Calculated properties

α-cristobalite SiO2(101) with 4.9 single silanols per nm², band of the O-C stretch of CH3 bonded to O (the 2nd highest in wavenumber of 3 such; one mode per cell) at the reacting site before the step O-Hf(OMe)3* + H2S → O-Hf(OMe)2(SH)* + MeOH (earlier: Hf(OMe)4 monomer binds at O-H and loses OMe as MeOH), 1.6 nm² cell; PBEsol (remark: not checked against measurements; rough, from few k-points); in-plane IR intensity per cell (x + y) 210 km/mol